Simulation summary

r²SCAN+rVV10 run on α-cristobalite SiO2(101) with 4.9 single silanols per nm², band of the Si-O stretch of OH bonded to Hf and Si (one mode per cell) at the reacting site after the step Ge-O-H* + HfCl4 → Ge-O-HfCl3* + HCl (earlier: GeCl4 binds at O-H and loses Cl as HCl, then H2O replaces the grafted group's Cl with OH, releasing HCl (three times)), 1.6 nm² cell (remark: the product may have lower forms; less sure, as it couples to atoms that were held) finished: proportion of the band due to the named motion = 74 %